DFT results

With HSE06 on r2SCAN+rVV10 geometries, we obtain for a free-standing (100) slab of polar orthorhombic (Pca21) Hf0.5Zr0.5O2 with 6 cation layers (slab with 2 additional O per side in a 26 Å² cell forming surface peroxide, c as the polar axis, Hf planes alternating with Zr planes) (remark: not checked against measurements) an E_surf (mean of both faces, relative to the crystal and free O2 at 0 K) of 2.12 J/m², an energy with respect to the bulk monoclinic (P21/c) phase and isolated O2 at 0 K of 627.5 meV per cation, a polymorph energy of the bulk from which the slab was cut, measured from the monoclinic (P21/c) bulk of 66.5 meV per cation, a reaction energy per O added to the bare film as a peroxide from O2 (negative if favourable) of 0.530 eV, a vacuum level difference between the polar faces (positive minus negative) of -0.16 eV and an ionisation potential shift relative to the clean slab (measured from the bulk valence band maximum, averaged over the two faces) of 1.29 eV.

Calculations on the (102) face of PtSi in No. 62 (outer planes as cut: Pt/Pt/Si/Pt at depths of 0.0/0.6/1.2/1.3 Å, axes: 5.7 × 3.6 × 6.0 Å) with optB88-vdW//rev-vdW-DF2 (remark: not checked against measurements) yield an E_surf (at mid-range chemical potentials) of 1.49 J/m².

Calculations on the (2 2 -1) surface of MoSi2 (C11b structure, unreconstructed, vicinal to (110), third lowest-energy edge termination in PBEsol at midway chemical potentials, whose least coordinated atom is Mo with 5 neighbours, with 1 fewer Si atom per period than the crystal and its terraces would have) with LDA on rescaled PBEsol geometries (remark: not checked against measurements) yield an E_surf (chemical potentials midway between the pure elements' limits) of 2.83 J/m².

With r2SCAN on r2SCAN+rVV10 geometries, we obtain for a free-standing (100) film of 12 cation layers cut from rock salt (Fm-3m) AlN (bare) (remark: not checked against measurements) an E_surf (mean of both faces) of 1.54 J/m², a formation energy E_f with respect to bulk wurtzite (P63mc) of 460.9 meV per cation, an energy of the crystal that it was cut from relative to the bulk wurtzite (P63mc) phase of 331.0 meV per cation and an abs(E_vac(top face) − E_vac(bottom face)) of 0.00 eV.

With PBEsol on r2SCAN+rVV10 geometries, we obtain for a free-standing (101) slab of polar orthorhombic (Pca21) ZrO2 with 8 cation layers (c-axis polarization, 37 Å² cell, 1 H2O added to each surface, 1 H⁺ relocated from the positively poled to the negatively poled surface) (remark: not checked against measurements) an E_surf (mean of both faces, relative to the crystal and free H2O at 0 K) of 0.81 J/m², an energy with respect to the bulk monoclinic (P21/c) phase and isolated H2O at 0 K of 285.5 meV per cation, a polymorph energy of the bulk from which the slab was cut, measured from the monoclinic (P21/c) bulk of 52.3 meV per cation and a total adsorption energy E_ads of H2O per cell, referenced to the clean film (negative = exothermic) of -4.526 eV.

With r2SCAN+rVV10//rev-vdW-DF2, we obtain for the (113) surface of TiSi2 in Fddd (outer planes as cut: Si/Si/Ti/Ti at depths of 0.0/0.6/0.8/1.4 Å, axes: 4.8 × 8.3 × 8.5 Å) (remark: not checked against measurements) an E_surf of 2.35 J/m².

Calculations on the (101) face of HfSi in No. 62 (outer planes as cut: Hf/HfSi/Si/Si at depths of 0.0/1.1/1.5/2.3 Å, axes: 6.9 × 3.8 × 5.2 Å) with r2SCAN+rVV10//rev-vdW-DF2 (remark: not checked against measurements) yield an E_surf of 2.79 J/m².

With r2SCAN on r2SCAN+rVV10 geometries, we obtain for a self-standing TiO2(100) film of 6 cationic layers derived from the bulk brookite structure (hkl relative to a 9.2 Å × 5.4 Å × 5.1 Å cell, unpassivated) (remark: not checked against measurements) an E_surf (mean of both faces) of 1.15 J/m² and an abs(E_vac(top face) − E_vac(bottom face)) of 0.00 eV.

With HSE06 on r2SCAN+rVV10 geometries, we obtain for a free-standing (111) film of 4 cation layers cut from polar orthorhombic (Pca21) HfO2 (polar axis c, with 1 × (F⁻ added on the positive face and O replaced by F on the negative face) per 45 Å² cell) (remark: not checked against measurements) an E_surf (mean of both faces, relative to the crystal and free HF and H2O at 0 K) of 0.78 J/m², a ΔE vs. bulk m-phase (P21/c) and free HF and H2O at 0 K of 346.6 meV per cation, a polymorph energy of the bulk from which the slab was cut, measured from the monoclinic (P21/c) bulk of 72.4 meV per cation, an E(modified film + released H2O) − E(bare film + consumed HF), per pair of charges added to the faces of -3.010 eV, a vacuum level difference between the polar faces (positive minus negative) of 0.66 eV and an ionisation potential shift relative to the clean slab (measured from the bulk valence band maximum, averaged over the two faces) of 0.26 eV.

With rev-vdW-DF2, we obtain for the (112) face of ZrAl3 in No. 139 (outer planes as cut: AlZr/Al2/AlZr/Al2 at depths of 0.0/0.7/1.3/2.0 Å, axes: 4.0 × 4.0 × 17.3 Å) (remark: not checked against measurements) an E_surf (at mid-range chemical potentials) of 1.86 J/m², an E_surf (Al-poor limit) of 1.81 J/m² and an E_surf (Al-rich limit) of 1.92 J/m².

With RPBE//rev-vdW-DF2, we obtain for the (101) surface of RhSi in Pnma (outer planes as cut: Rh2/Rh2/Si/Si at depths of 0.0/1.7/1.9/2.4 Å, axes: 5.6 × 3.1 × 6.4 Å) (remark: not checked against measurements) an E_surf (at mid-range chemical potentials) of 3.41 J/m².

Calculations on the (103) face of Al3Ta in No. 139 (outer planes as cut: Al/Al/Al/Ta at depths of 0.0/0.6/1.1/1.7 Å, axes: 3.8 × 3.8 × 8.6 Å) with optB88-vdW//rev-vdW-DF2 (remark: not checked against measurements) yield an E_surf (at mid-range chemical potentials) of 1.63 J/m².

With r2SCAN+rVV10, we obtain for a (001)-cut slab of θ-Al2O3 (C2/m) with 3 cationic layers and vacuum on both sides (hkl relative to a 11.8 Å × 2.9 Å × 5.6 Å cell, unpassivated) (remark: not checked against measurements) an E_surf (mean of both faces) of 2.27 J/m², an energy relative to the bulk α (corundum, R-3c) phase of 885.6 meV per cation, an energy of the crystal that it was cut from relative to the bulk α (corundum, R-3c) phase of 76.9 meV per cation and an abs(E_vac(top face) − E_vac(bottom face)) of 0.64 eV.

Calculations on the (6 -1 1) free surface of NiAl in No. 221 (unreconstructed, vicinal to Al-ended (100), lowest-energy edge termination in PBEsol at midway chemical potentials, whose least coordinated atom is Al with 7 neighbours, with 1 fewer Al atom per period than the crystal and its terraces would have) with r2SCAN+rVV10 on rescaled PBEsol geometries (remark: not checked against measurements) yield an E_surf (chemical potentials midway between the pure elements' limits) of 2.44 J/m².

With optB88-vdW//rev-vdW-DF2, we obtain for the (001) face of Rh2Si in No. 62 (outer planes as cut: Rh/Si/Rh/Rh at depths of 0.0/0.3/0.9/1.7 Å, axes: 5.5 × 3.9 × 7.4 Å) (remark: not checked against measurements) an E_surf of 2.20 J/m².

Calculations on a free-standing SnO2(100) thin film (rutile, P42/mnm, 6 cation layers) (double-sided adsorption, 2 NH3 per side per (2×1) cell of 30 Å²) with one-shot HSE06 on r2SCAN+rVV10 orbitals and geometries (remark: not checked against measurements) yield an E_surf (mean of both faces, relative to the crystal and free NH3 at 0 K) of 0.14 J/m², an excess energy over bulk rutile (space group P42/mnm) and isolated NH3 at 0 K of 44.7 meV per cation and a ΔE per adsorbed NH3 with respect to the clean film (negative when adsorption is favored) of -1.140 eV.

With LDA on rescaled PBEsol geometries, we obtain for the (734) face of Mo in No. 229 (stepped surface with (211) terraces, unreconstructed) (remark: not checked against measurements) an E_surf of 3.44 J/m². Experimentally, Mo (Im-3m) has a mean surface energy of 1.96 J/m² (at melting point).

Calculations on the (10-13) face of VSi2 in No. 180 (outer planes as cut: Si2/Si/V2/Si at depths of 0.0/0.3/0.6/1.0 Å) with r2SCAN+rVV10//rev-vdW-DF2 (remark: not checked against measurements) yield an E_surf (at mid-range chemical potentials) of 2.63 J/m².

With r2SCAN+rVV10//rev-vdW-DF2, we obtain for the (0001) surface of Ti5Si3 in P63/mcm (outer planes as cut: Ti2/Ti3Si3/Ti2/Ti3Si3 at depths of 0.0/1.3/2.6/3.8 Å) (remark: not checked against measurements) an E_surf (at mid-range chemical potentials) of 2.31 J/m².

Calculations on a free-standing (0001) film of 4 cation layers cut from hexagonal (P-3m1) La2O3 (hkl relative to a 3.9 Å × 3.9 Å × 6.1 Å cell, unpassivated) with LDA on r2SCAN+rVV10 geometries (remark: not checked against measurements) yield an E_surf (mean of both faces) of 0.97 J/m², an energy relative to the bulk hexagonal (P-3m1) phase of 402.9 meV per cation and an abs(E_vac(top face) − E_vac(bottom face)) of 0.00 eV.

Calculations on the (401) face of RuAl in No. 221 (unreconstructed, vicinal to Al-ended (100), second lowest-energy edge termination in PBEsol at midway chemical potentials, whose least coordinated atom is Al with 8 neighbours, with 0.5 fewer Al atoms per period than the crystal and its terraces would have) with RPBE on rescaled PBEsol geometries (remark: not checked against measurements) yield an E_surf (chemical potentials midway between the pure elements' limits) of 1.52 J/m².

Calculations on the (10-11) face of TaSi2 in No. 181 (outer planes as cut: Ta/TaSi/Si/Si at depths of 0.0/0.6/1.1/1.7 Å) with r2SCAN+rVV10//rev-vdW-DF2 (remark: not checked against measurements) yield an E_surf (at mid-range chemical potentials) of 3.31 J/m².

With LDA on r2SCAN+rVV10 geometries, we obtain for a free-standing (010) film of 10 cation layers cut from β (C2/m) Ga2O3 (indexed on a 12.2 × 3.0 × 5.8 Å cell, with 2 H2O taken up on each face per 69 Å² cell) (remark: the same calculation in r2SCAN+rVV10 missed its lab check) an E_surf (mean of both faces, relative to the crystal and free H2O at 0 K) of 0.63 J/m² and a ΔE per adsorbed H2O with respect to the clean film (negative when adsorption is favored) of -2.127 eV.

With RPBE//rev-vdW-DF2, we obtain for the (110) face of CuAl in No. 12 (outer planes as cut: Cu/Al/Cu/Al at depths of 0.0/0.2/0.6/1.0 Å, axes: 12.1 × 4.1 × 6.9 Å) (remark: not checked against measurements) an E_surf (at mid-range chemical potentials) of 1.36 J/m².